DFT results

Compound & Symmetry & System & Functional & Remark & Formation energy [eV] \\
\hline
CSi$_7$ & P$\bar{4}$3m, no. 215 & neutral carbon vacancy (VC), 32-atom supercell, Si-rich conditions & DFT-LDA & doubtful: it includes the strain energy of another functional's geometry & 3.04 \\
PtS$_3$TeW & P3m1, no. 156 & neutral sulfur-on-platinum antisite (SPt), 24-atom simulation cell, with respect to the elemental phases & PET-MAD-S 1.6 (machine-learned potential) & doubtful: it includes the strain energy of another functional's geometry & 1.75 \\
L10 NiPt & - & neutral hydrogen interstitial defect (H$_{\mathrm{i}}$), 32-atom supercell, Pt-rich conditions & GGA-PBE & - & 0.26 \\
Li2CdPd & Fm-3m & neutral Pd-on-Cd antisite, 32-atom cell, from the pure elements & SevenNet-0 (machine-learned potential) & - & -0.07 \\
C$_4$Si$_2$Ta$_3$Ti$_3$ & P3m1, no. 156 & neutral carbon vacancy (VC) (site 3 of 4), 48-atom simulation cell, with respect to the elemental phases & MACE-MPA-0 (machine-learned potential) & - & 2.22 \\
HfO$_4$Zr & P$\bar{4}$m2, no. 115 & neutral hafnium vacancy (VHf), 24-atom simulation cell, with respect to the elemental phases & GGA-PBEsol & doubtful: it includes the strain energy of another functional's geometry & 16.81 \\
AlAs$_3$In$_2$ & I$\bar{4}$m2, no. 119 & neutral aluminum self-interstitial (Al$_{\mathrm{i}}$), 30-atom simulation cell, with respect to the elemental phases & MACE-MPA-0 (machine-learned potential) & - & 1.84 \\
GeSi$_3$ & P2$_1$/m, no. 11 & neutral silicon self-interstitial (Si$_{\mathrm{i}}$), 32-atom supercell, Ge-rich conditions & GGA-PBE & - & 3.07 \\
Sn2Ge5Si & R3m & neutral Ge-on-Sn antisite (next to 1 Ge and 3 Sn), 32-atom cell, from the pure elements & SevenNet-0 (machine-learned potential) & - & -0.15 \\
MnTe$_2$Zn & R3m, no. 160 & neutral tellurium vacancy (VTe) (next to 3 Mn and 1 Zn), 28-atom simulation cell, with respect to the elemental phases & DFT-LDA & not the ground state; doubtful: it includes the strain energy of another functional's geometry & 3.40 \\
Ga2Al2GeO8 & C2/m & neutral O vacancy (next to 1 Al and 2 Ga), 39-atom cell, from the pure elements & GGA-PBEsol & - & 3.99 \\
TaW & Cmmm & neutral W vacancy, 32-atom cell, W-rich & GGA-PBE & - & 4.00 \\
4H-SZn & P6$_3$mc, no. 186 & neutral sulfur vacancy (VS) (site 2 of 2), biaxially strained by +2.4% in the (0001) plane, supercell of 32 atoms, sulfur-rich & GGA-PBE & - & 3.65 \\
Si$_3$Sn & P$\bar{6}$m2, no. 187 & neutral silicon vacancy (VSi) (next to 1 Si and 3 Sn), 32-atom supercell, Si-rich conditions & DFT-LDA & - & 1.31 \\
Al$_4$CdO$_8$Zn & F$\bar{4}$3m, no. 216 & neutral oxygen vacancy (VO) (next to 3 Al and 1 Zn), 28-atom simulation cell, with respect to the elemental phases & DFT-LDA & doubtful: it includes the strain energy of another functional's geometry & 6.47 \\
Mg2SeTe & Pmn21 & neutral Mg vacancy (next to 1 Se and 3 Te), 32-atom cell, from the pure elements & PET-MAD-S 1.6 (machine-learned potential) & - & 3.88 \\
GaIn$_5$Se$_6$ & - & neutral indium vacancy (VIn) (site 4 of 5) in a sheet, 36-atom simulation cell, with respect to the elemental phases & r2SCAN+rVV10 & doubtful: it includes the strain energy of another functional's geometry & 2.75 \\
GeO$_4$Si & Cmmm, no. 65 & neutral germanium-on-silicon antisite (GeSi), 48-atom simulation cell, with respect to the elemental phases & GGA-PBE & - & 3.03 \\
Co$_7$Ge$_6$Ti$_4$ & Im$\bar{3}$m, no. 229 & neutral germanium-on-cobalt antisite (GeCo) (4-fold site), 34-atom simulation cell, with respect to the elemental phases & GGA-PBEsol & - & 1.60 \\
InAl5As6 & P3m1 & neutral Al vacancy (site 3 of 5), 48-atom cell, from the pure elements & GGA-PBEsol & - & 3.80 \\
AuTl$_2$ & I4/mcm, no. 140 & neutral carbon interstitial defect (C$_{\mathrm{i}}$), 24-atom supercell, Tl-rich conditions & r2SCAN meta-GGA & - & 3.60 \\
InGa3O6 & R3 & neutral In interstitial, 40-atom cell, from the pure elements & PW91 & doubtful: it includes the strain energy of another functional's geometry & 7.66 \\
AlN$_2$Nb & R$\bar{3}$m, no. 166 & neutral niobium vacancy (VNb), 28-atom simulation cell, with respect to the elemental phases & SevenNet-l3i5 (machine-learned potential) & - & 0.84 \\
wurtzite BP & P6$_3$mc, no. 186 & neutral copper interstitial defect (Cu$_{\mathrm{i}}$), 36-atom supercell, B-rich conditions & DFT-LDA & - & 4.57 \\
O$_8$PbTi$_3$ & Cmmm, no. 65 & neutral oxygen vacancy (VO) (next to 1 Pb and 2 Ti), 24-atom simulation cell, with respect to the elemental phases & WC & - & 1.27 \\
C$_4$Nb$_3$Zr & R$\bar{3}$m, no. 166 & neutral niobium vacancy (VNb) (site 1 of 2), 32-atom simulation cell, with respect to the elemental phases & GGA-PBEsol & - & 6.27 \\
ClGaTe & Pnnm, no. 58 & neutral tellurium self-interstitial (Te$_{\mathrm{i}}$), 24-atom simulation cell, with respect to the elemental phases & revPBE+D3(BJ) & doubtful: it includes the strain energy of another functional's geometry & 1.81 \\
H$_4$Li$_4$Rh & I4/m, no. 87 & neutral rhodium vacancy (VRh), 36-atom simulation cell, with respect to the elemental phases & AM05 & doubtful: it includes the strain energy of another functional's geometry & 1.77 \\
PdSb2 & Pa-3 & neutral Sb interstitial, 24-atom cell, Pd-rich & PET-OMat-S (machine-learned potential) & - & 2.80 \\
rutile SnO2 & P42/mnm & neutral Li interstitial, 24-atom cell, O-rich & GGA-PBEsol & - & -0.92 \\
N$_5$Sc$_4$Y & R$\bar{3}$m, no. 166 & neutral hydrogen interstitial defect (H$_{\mathrm{i}}$), 30-atom simulation cell, with respect to the elemental phases & GGA-PBEsol & doubtful & 0.58 \\
NTa & P6$_3$/mmc, no. 194 & neutral tantalum vacancy (VTa), 36-atom supercell, N-rich conditions & GGA-PBE & - & -1.17 \\